Computed values

Q: What does HSE06 give for the MoW$_{4}$Nb$_{3}$(110) surface (P4mm) (6.7 Å thick)?
A: The theoretical band gap is 0.00 eV.